Computed values

LDA (VWN) predicts that B20 NiSi has a DOS near E$_{F}$ (about ±0.4 eV) of 0.354 states/eV per atom.

PBE predicts that Ti2TaNbRu4 (P4/mmm) (remark: doubtful) has a DOS near E$_{F}$ (about ±0.4 eV) of 0.843 states/eV per atom.

r2SCAN+SOC predicts that Sc substituting for Zr (site 3 of 3) in Hf3Zr2Sn (Pmm2) (1 in 8) has a DOS near E$_{F}$ (about ±0.4 eV) of 0.829 states/eV per atom.

r2SCAN gives Mn3CuN (R-3m) (remark: not the ground state) a DOS near E$_{F}$ (about ±0.4 eV) of 0.450 states/eV per atom, a spin polarization near the Fermi level of 5.79 % and a largest single-site spin moment (m$_{max}$) of 3.246 Bohr magnetons. Experiment gives Mn3CuN (tetragonal, P4/mmm) an ordered moment of 2.85 μB (for Mn, Mn I and II sites, approximate).

vdW-DF-cx gives W-site Mn (MnW) (site 4 of 4) in orthorhombic Ni$_{3}$W$_{4}$ (Fmm2) (doped with 25% manganese) a DOS near E$_{F}$ (about ±0.4 eV) of 0.933 states/eV per atom, a spin polarization near the Fermi level of -5.16 %, a cell spin magnetic moment of 2.534 Bohr magnetons and a largest single-site spin moment (m$_{max}$) of 2.364 Bohr magnetons.

PBE predicts that a neutral Mg antisite on the La site (MgLa) (18-fold site) in hexagonal La$_{2}$Mg$_{17}$ (P6$_{3}$/mmc) (38-atom supercell) has a DOS near E$_{F}$ (about ±0.4 eV) of 0.455 states/eV per atom.

PBE predicts that monoclinic AsIn$_{8}$N$_{7}$ (Cm) has a DOS near E$_{F}$ (about ±0.4 eV) of 0.058 states/eV per atom.

r2SCAN predicts that a neutral N-site vacancy (VN) (site 3 of 4) in monoclinic CN$_{4}$Nb$_{3}$Zr$_{2}$ (Cm) (30-atom supercell) has a DOS near E$_{F}$ (about ±0.4 eV) of 0.334 states/eV per atom.

PBEsol gives monoclinic IrNi$_{2}$PtSi$_{4}$ (Pm) (-1% biaxial strain in the (100) plane, indexed on the ordered cell) a DOS near E$_{F}$ (about ±0.4 eV) of 0.268 states/eV per atom.

r2SCAN predicts that Pt-site Li (LiPt) in L12 Pt$_{3}$Sc (doped with 8.33% lithium) (remark: doubtful) has a DOS near E$_{F}$ (about ±0.4 eV) of 0.453 states/eV per atom.

PBEsol predicts that a neutral Rh vacancy (site 1 of 2) in Rh5PtB6 (R32) (24-atom cell) has a DOS near E$_{F}$ (about ±0.4 eV) of 0.305 states/eV per atom.

revPBE gives orthorhombic CoNi$_{3}$Si$_{8}$ (Cmmm) a DOS near E$_{F}$ (about ±0.4 eV) of 0.205 states/eV per atom.